First-principles data

DFT-PBEsol predicts that K$_{2}$TaNbO$_{6}$ (Fm$\bar{3}$m) has a crystallographic density D$_{x}$ of 5.872 g/cc, an average nearest-neighbor distance ⟨d$_{NN}$⟩ of 2.158 Å, an a of 7.973 Å and a mean K-site bond distance (CN = 3) of 2.819 Å.
DFT-PBE predicts that MgZn$_{5}$O$_{6}$ (P3m1) has a crystallographic density D$_{x}$ of 5.004 g/cc, an average nearest-neighbor distance ⟨d$_{NN}$⟩ of 2.000 Å, an a of 3.291 Å, a lattice constant c of 15.83 Å and a mean Mg-site bond distance (CN = 4) of 1.988 Å.
DFT-PBEsol gives TiSnO$_{4}$ (F$\bar{4}$3m) a crystallographic density D$_{x}$ of 2.402 g/cc, an average nearest-neighbor distance ⟨d$_{NN}$⟩ of 1.819 Å, an a of 8.607 Å and a mean Sn-site bond distance (CN = 4) of 1.930 Å.
DFT-PBEsol predicts that TiBiAl$_{2}$O$_{6}$ (P4/mmm) has a crystallographic density D$_{x}$ of 6.799 g/cc, an average nearest-neighbor distance ⟨d$_{NN}$⟩ of 1.970 Å, an a of 3.686 Å, a lattice constant c of 7.314 Å and a mean Ti-site bond distance (CN = 12) of 2.553 Å.
rev-vdW-DF2 predicts that rock-salt GaSb has a crystallographic density D$_{x}$ of 6.624 g/cc, an average nearest-neighbor distance ⟨d$_{NN}$⟩ of 2.884 Å, an a of 5.769 Å and a minimum nearest-neighbour distance for Ga of 2.884 Å. Experimentally, GaSb (F-43m) has a density of 5.6137 g/cm³ (single crystal, 298 K).
DFT-PBE gives WAl$_{3}$N$_{4}$ (P2/m) a crystallographic density D$_{x}$ of 7.228 g/cc, an average nearest-neighbor distance ⟨d$_{NN}$⟩ of 2.048 Å, an a of 5.081 Å, a unit-cell edge length b of 2.824 Å, a lattice constant c of 5.136 Å and an angle β between the conventional lattice vectors a and c of 90.10 °.
DFT-PBE gives 2H-CuGaO2 (P63/mmc) a crystallographic density D$_{x}$ of 6.000 g/cc, an average nearest-neighbor distance ⟨d$_{NN}$⟩ of 1.910 Å, an a of 3.022 Å, a lattice constant c of 11.57 Å and a mean Cu-site bond distance (CN = 2) of 1.873 Å. Measurements on CuGaO2 (R-3m) find a density of 6.034 g/cm³ (X-ray).
DFT-PBE gives ScAl$_{2}$N$_{3}$ (Cmc2$_{1}$) a crystallographic density D$_{x}$ of 3.321 g/cc, an average nearest-neighbor distance ⟨d$_{NN}$⟩ of 1.935 Å, an a of 9.880 Å, a unit-cell edge length b of 5.682 Å, a lattice constant c of 5.021 Å and a mean Sc-site bond distance (CN = 4) of 2.127 Å.
DFT (LDA) predicts that CuGaSe2 (P-4m2) has a crystallographic density D$_{x}$ of 5.764 g/cc and an average nearest-neighbor distance ⟨d$_{NN}$⟩ of 2.368 Å. Experiment gives CuGaSe2 (chalcopyrite, I-42d) a density of 5.56 g/cm³.
DFT-PBE gives BiInGa$_{2}$O$_{6}$ (R3) a crystallographic density D$_{x}$ of 7.473 g/cc, an average nearest-neighbor distance ⟨d$_{NN}$⟩ of 2.047 Å, an a of 5.412 Å, a lattice constant c of 14.69 Å and a mean Bi-site bond distance (CN = 6) of 2.401 Å.
DFT-PBE gives NiAgIn (P6$_{3}$/mmc) a crystallographic density D$_{x}$ of 9.142 g/cc, an average nearest-neighbor distance ⟨d$_{NN}$⟩ of 2.700 Å, an a of 4.589 Å, a lattice constant c of 5.604 Å and a mean Ag-site bond distance (CN = 11) of 2.867 Å.
DFT-PBEsol gives PbHF (F$\bar{4}$3m) a crystallographic density D$_{x}$ of 7.747 g/cc, an average nearest-neighbor distance ⟨d$_{NN}$⟩ of 2.510 Å, an a of 5.797 Å and a mean Pb-site bond distance (CN = 8) of 2.510 Å.